Calculated properties

a-InGaZnO (In:Ga:Zn = 1:3:6), metal with a share of the trapped electrons at interstitial H (charge -1; with two electrons trapped on metals)
functional: LAK on r2SCAN geometries
remark: such values missed their lab check; a learned potential made the glass; some sites may ionize in a larger cell; some sites include a lasting rearrangement of the glass; most sites are probably less stable than at charge +1
mean absolute ⁷¹Ga NQCC (C_Q) across 11 sites where that atom is Ga: 20.9 MHz
minimum absolute ⁷¹Ga quadrupolar coupling constant C_Q among 11 sites where that atom is Ga: 11.3 MHz
⁷¹Ga nuclear quadrupole coupling constant C_Q (largest absolute value, 11 sites with Ga in that position): 28.0 MHz
SD (1σ) of absolute ⁷¹Ga C_Q values (11 Ga sites): 4.6 MHz

(101) surface of α-cristobalite SiO2 with Si-CH3 groups at a coverage of 4.9 nm⁻², O atom (in O4Ru; bonded to Ru; one of 2 alike) of reacted RuO4 (turned into CH3O4Ru (with CH3 from the slab, on Si)), θ = 0.61 nm⁻²
functional: PBEsol ΔSCF on r2SCAN+rVV10 geometries
remark: its lab check passed, but had no case like this; other products may be lower; less sure, as electrons probably drifted into a level that the hole pulls down
O 1s binding energy (referenced to the vacuum level of the adsorbate-free surface, calibrated to one measured line): 536.93 eV
O 1s binding energy shift relative to the substrate peak: 0.14 eV